Simulation summary

At the DFT (PBE) level, IrB (iridium monoboride) [#194] shows a mass per unit volume of 15.96 g/cm3, an E<sub>compound</sub> − E<sub>competing</sub> phases of 23 meV per atom, an E<sub>coh</sub> per atom of 6.99 eV/atom and a DOS(E<sub>F</sub>) of 0.14 per eV per atom.